DFT results

[r²SCAN+rVV10] Ba5Te4I (space group Immm): interband ε2 at 0.5 eV = 0.71, interband ε2 at 0.75 eV = 0.24, interband ε2 at 1 eV = 0.11, interband ε2 at 1.25 eV = 0.06, interband ε2 at 1.5 eV = 0.05, interband ε2 at 2 eV = 0.06